First-principles data

Calculations on Hf₃Zn₂Al₄ intermetallic (No. 12) with r2SCAN meta-GGA yield a 5d orbital population per Hf atom (occupied states) of 3.4, a hafnium 5d band centre (filled states only, Fermi level at zero) of -2.43 eV, a 3d orbital population per Zn atom (occupied states) of 9.9, a zinc 3d band centre (filled states only, Fermi level at zero) of -7.90 eV, a 3p orbital population per Al atom (occupied states) of 2.5 and an aluminum 3p band centre (filled states only, Fermi level at zero) of -3.57 eV.
With r2SCAN meta-GGA, we obtain for SrRh₃P₃ (strontium rhodium phosphide) (No. 12) a density of states at the Fermi energy of 0.37 per eV per atom.
With r2SCAN+rVV10, we obtain for Cs₃Ce₂PuSe₆ (cesium cerium plutonium selenide) (No. 12) a cerium site moment of 1.02 μB and a plutonium site moment of 4.83 μB.
Calculations on Ti₅Ga₂Al intermetallic (No. 139) with r2SCAN meta-GGA yield a lightness in the CIE L*a*b* color space of 77, a color coordinate a* of -1, a CIELAB b* (+ yellow, − blue) of 3 and a chroma C* of 3.
Calculations on NiCu2 (P-3m1) with r2SCAN meta-GGA yield a formation energy per atom of 0.02 eV/atom.
With r2SCAN meta-GGA, we obtain for SrMg2Pd2Sn2 (R-3m) an unscreened Drude plasma frequency ħω_p of 4.51 eV, a lowest unscreened intraband plasma energy over electric-field directions of 2.19 eV, a lowest bulk plasmon energy of 12.50 eV, a Q_LSP (−ε′/ε″) at 633 nm of 0.97, a solar absorptance at zero transmittance of 39 % and a luminous transmittance of a 10 nm thick film of 59 %.
With r2SCAN meta-GGA, we obtain for Mn3Ni5 (Cmmm) a reflectance dip wavelength of 480 nm and a dip reflectivity R_dip of 63 %.
With r2SCAN meta-GGA, we obtain for BaCaPd₄Sn₂ intermetallic (No. 187) an orbital-resolved DOS at EF for Ba 5d (eV⁻¹ per Ba atom) of 0.46, an orbital-resolved DOS at EF for Ca 3d (eV⁻¹ per Ca atom) of 0.26, an orbital-resolved DOS at EF for Pd 4d (eV⁻¹ per Pd atom) of 0.29, an orbital-resolved DOS at EF for Sn 5s (eV⁻¹ per Sn atom) of 0.041 and an orbital-resolved DOS at EF for Sn 5p (eV⁻¹ per Sn atom) of 0.86.
Calculations on C₄H₃CuI₂N₂ (No. 19) with r2SCAN+rVV10 yield an average QTAIM atomic volume of Cu of 14.4 Å^3, an average QTAIM atomic volume of C of 10.2 Å^3, an average QTAIM atomic volume of N of 15.2 Å^3, an average QTAIM atomic volume of H of 6.2 Å^3 and an average QTAIM atomic volume of I of 42.9 Å^3.
With r2SCAN meta-GGA, we obtain for ErCuSi (P63/mmc) a plasma frequency of 2.96 eV, a vF,rms of 4.02 ×10⁵ m/s, a ρ0 × λ of 28.1 ×10⁻¹⁶ Ω m², a smallest principal plasma frequency of 1.92 eV, a plasma frequency along the direction where it is highest of 3.36 eV and a ρλ product along the best axis of 21.9 ×10⁻¹⁶ Ω m².
Calculations on Ti3Pt3Al2 (P63/mcm) with r2SCAN meta-GGA yield a first-neighbor distance r(Al–Al) of 2.53 angstrom and a minimum Ti–Pt interatomic distance of 2.64 angstrom.
With r2SCAN meta-GGA, we obtain for LaRh₂Al₂ intermetallic (No. 139) a formation energy per atom of -0.90 eV/atom.
Calculations on NiCu₆Au₅ intermetallic (No. 65) with r2SCAN meta-GGA yield an average QTAIM atomic volume of Ni of 11.8 Å^3, an average QTAIM atomic volume of Cu of 11.1 Å^3 and an average QTAIM atomic volume of Au of 17.8 Å^3.
Calculations on CsNaPdAs₂ (cesium sodium palladium arsenide) (No. 63) with r2SCAN+rVV10 yield an energy separation between the two highest valence bands of 0.69 eV.
Calculations on Y3Mg3IrCuZn (P-6) with r2SCAN meta-GGA yield a minimum Mg–Cu interatomic distance of 2.69 angstrom, a minimum Mg–Zn interatomic distance of 2.90 angstrom and a minimum Y–Ir interatomic distance of 2.90 angstrom.
With r2SCAN meta-GGA, we obtain for Zr3PdS (Cmcm) a mean atomic volume of 19.8 Å3/atom.